First-principles data

beta-trisilicon tetranitride, As-on-N substitution, charge -1, spin 1/2, on the N site with 3 Si at a mean 1.74 Å, about C1 symmetry, nucleus: As with 3 Si at 2.15 to 2.25 Å, part of the defect, 2.25 Å from the atom with the most spin; PBEsol on HSE06 geometries (remark: this charge is never the stable one; the isotropic part lacks core polarization; in a test radical the isotropic part was over 25% off the all-electron value); ⁷⁵As isotropic hfcc: 11.3 MHz; ⁷⁵As dipolar hyperfine coupling A_dip (A∥ = A_iso + 2A_dip): 2.37 MHz
zinc-blende gallium(III) arsenide, As vacancy defect, charge +2, spin 1/2, about C3v symmetry, nucleus: As with 4 Ga at 2.41 to 2.48 Å, 2.41 Å from the atom with the most spin, mean of 3 alike; PBEsol on HSE06 geometries (remark: this charge is never the stable one; the isotropic part lacks core polarization; in a test radical the isotropic part was over 25% off the all-electron value); ⁷⁵As isotropic hfcc: -1.02 MHz; ⁷⁵As dipolar hyperfine coupling A_dip (A∥ = A_iso + 2A_dip): 5.62 MHz
4H-carborundum (#186), complex formed by an As-on-Si substitution and O at an interstitial site, 4H polytype, charge 0, spin 1/2, on the quasi-cubic site of Si, about C1 symmetry, nucleus: As with 4 C at 1.89 to 1.92 Å, part of the defect, 3.66 Å from the atom with the most spin; r²SCAN on HSE06 geometries (remark: this charge is never the stable one; probably depends on the cell's size; rough, as it's sensitive to the k-mesh; the isotropic part lacks core polarization; in a test radical the isotropic part was over 25% off the all-electron value); ⁷⁵As isotropic hfcc: 111 MHz; ⁷⁵As dipolar hyperfine coupling A_dip (A∥ = A_iso + 2A_dip): 1.67 MHz
quartz (silicon dioxide) (#154), complex formed by an As-on-Si substitution and a B-on-Si substitution, charge -1, spin 1/2, about C1 symmetry, nucleus: As with 4 O at 1.75 to 1.89 Å, part of the defect and with the most spin; PBEsol on HSE06 geometries (remark: this charge is never the stable one; the isotropic part lacks core polarization; in a test radical the isotropic part was over 25% off the all-electron value); ⁷⁵As isotropic hfcc: 3497 MHz; ⁷⁵As dipolar hyperfine coupling A_dip (A∥ = A_iso + 2A_dip): 62.6 MHz
diamond cubic elemental silicon, complex formed by a substitutional As dopant and F at an interstitial site, charge +1, spin 1/2, about Cs symmetry, nucleus: As with 4 Si at 2.39 to 2.42 Å, part of the defect, 2.4 Å from the atom with the most spin; DD-PBE0 on HSE06 geometries (remark: this charge is never the stable one; probably depends on the cell's size; the isotropic part lacks core polarization); ⁷⁵As isotropic hfcc: 456 MHz; ⁷⁵As dipolar hyperfine coupling A_dip (A∥ = A_iso + 2A_dip): 6.74 MHz
alpha-aluminium oxide (#167), As-on-O substitution, charge 0, spin 1/2, about C2 symmetry, nucleus: As with 4 Al at 2.15 to 2.28 Å, part of the defect and with the most spin; r²SCAN on HSE06 geometries (remark: the isotropic part lacks core polarization; in a test radical the isotropic part was over 25% off the all-electron value); ⁷⁵As isotropic hfcc: 13.5 MHz; ⁷⁵As dipolar hyperfine coupling A_dip (A∥ = A_iso + 2A_dip): 263 MHz
wurtzite aluminium nitride (#186), As-on-N substitution, charge +2, spin 1, about Cs symmetry, nucleus: As with 4 Al at 2.31 to 2.49 Å, part of the defect and with the most spin; r²SCAN on HSE06 geometries (remark: the isotropic part lacks core polarization; in a test radical the isotropic part was over 25% off the all-electron value); ⁷⁵As isotropic hfcc: 16.9 MHz; ⁷⁵As dipolar hyperfine coupling A_dip (A∥ = A_iso + 2A_dip): -100 MHz
m-zirconium oxide, As-on-Zr substitution, charge -2, spin 1/2, about C1 symmetry, nucleus: As with 2 O at 1.84 to 1.85 Å, part of the defect and with the most spin; HSE06 (remark: this charge is never the stable one; the isotropic part lacks core polarization; in a test radical the isotropic part was over 25% off the all-electron value); ⁷⁵As isotropic hfcc: -125 MHz; ⁷⁵As dipolar hyperfine coupling A_dip (A∥ = A_iso + 2A_dip): 284 MHz